Simulation summary

Compound	System	Method	Remark	Quadrupole coupling C_Q of ⁷¹Ga [MHz]
amorphous form of InGaZnO4	Ga atom (bonded to 4 O; 3.27 Å from the defect) at an O vacancy holding one H (charge +1; as H on metal; the missing O was bonded to 3 In and 1 Ga; nearest metals Ga at 1.9 Å, In at 2.2 Å, In at 2.4 Å, In at 2.6 Å and Ga at 3.6 Å)	HSE06 on r2SCAN geometries	such values missed their lab check; a learned potential made the glass	13.0